[r2SCAN] interstitial H in amorphous InGaZnO4 of low density (5.53 g/cm³), 168-atom sample no. 8 (remark: a learned potential made the glass; not checked against measurements): all-O-site mean energy relative to the global minimum found, q = +1 = 0.95 eV, energy standard deviation across all O sites, charge +1 = 0.40 eV
[r2SCAN] oxygen vacancy in amorphous In–Ga–Zn–O (In:Ga:Zn = 1:1:2), 162-atom supercell, sample 5 (remark: a learned potential made the glass; not checked against measurements): average relative energy across all O sites, each only locally relaxed, with the most stable configuration found as zero, charge +2 = 1.60 eV, standard deviation of the energy over all oxygen sites, charge +2, each only locally relaxed = 0.73 eV
[r2SCAN] interstitial H in amorphous In-Ga-Zn oxide (In:Ga:Zn = 3:1:1), 168-atom sample no. 6 (remark: a learned potential made the glass; not checked against measurements): all-O-site mean energy relative to the global minimum found, q = +1 = 0.93 eV, energy standard deviation across all O sites, charge +1 = 0.40 eV
[r2SCAN] hydrogen interstitial defect in a-In-Zn-O, In/Zn = 1/2, 156-atom supercell, sample 4 (remark: a learned potential made the glass; not checked against measurements): all-O-site mean energy relative to the global minimum found, q = +1 = 0.71 eV, energy standard deviation across all O sites, charge +1 = 0.31 eV
[r2SCAN] an O vacancy in amorphous In-Ga oxide (In:Ga = 1:5), 180-atom sample no. 6 (remark: a learned potential made the glass; not checked against measurements): average relative energy across all O sites, each only locally relaxed, with the most stable configuration found as zero, charge +2 = 2.13 eV, standard deviation of the energy over all oxygen sites, charge +2, each only locally relaxed = 0.93 eV
[r2SCAN] H interstitial in amorphous In-Ga-Zn-O (In:Ga:Zn = 3:1:2), 168-atom supercell, sample 1 (remark: a learned potential made the glass; not checked against measurements): all-O-site mean energy relative to the global minimum found, q = +1 = 0.84 eV, energy standard deviation across all O sites, charge +1 = 0.35 eV
[r2SCAN] interstitial H in amorphous Ga2O3, 180-atom sample no. 1 (remark: a learned potential made the glass; not checked against measurements): all-O-site mean energy relative to the global minimum found, q = +1 = 0.94 eV, energy standard deviation across all O sites, charge +1 = 0.34 eV
[r2SCAN] oxygen vacancy in amorphous In–Ga–Zn–O (In:Ga:Zn = 5:1:3), 168-atom supercell, sample 2 (remark: a learned potential made the glass; not checked against measurements): average relative energy across all O sites, each only locally relaxed, with the most stable configuration found as zero, charge +2 = 1.50 eV, standard deviation of the energy over all oxygen sites, charge +2, each only locally relaxed = 0.66 eV
[r2SCAN] hydrogen interstitial defect in a-Ga-Zn-O, Ga/Zn = 1/2, 156-atom supercell, sample 5 (remark: a learned potential made the glass; not checked against measurements): all-O-site mean energy relative to the global minimum found, q = +1 = 0.82 eV, energy standard deviation across all O sites, charge +1 = 0.33 eV
[r2SCAN] oxygen vacancy in amorphous gallium–zinc oxide (Ga:Zn atomic ratio 5:1), 174-atom supercell, sample 8 (remark: a learned potential made the glass; not checked against measurements): average relative energy across all O sites, each only locally relaxed, with the most stable configuration found as zero, charge +2 = 2.15 eV, standard deviation of the energy over all oxygen sites, charge +2, each only locally relaxed = 0.87 eV
[r2SCAN] H interstitial in amorphous In-Ga-Zn-O (In:Ga:Zn = 4:2:3), 168-atom supercell, sample 3 (remark: a learned potential made the glass; not checked against measurements): all-O-site mean energy relative to the global minimum found, q = +1 = 0.91 eV, energy standard deviation across all O sites, charge +1 = 0.40 eV
[r2SCAN] oxygen vacancy in amorphous indium–gallium oxide (In:Ga atomic ratio 2:1), 180-atom supercell, sample 3 (remark: a learned potential made the glass; not checked against measurements): average relative energy across all O sites, each only locally relaxed, with the most stable configuration found as zero, charge +2 = 1.61 eV, standard deviation of the energy over all oxygen sites, charge +2, each only locally relaxed = 0.67 eV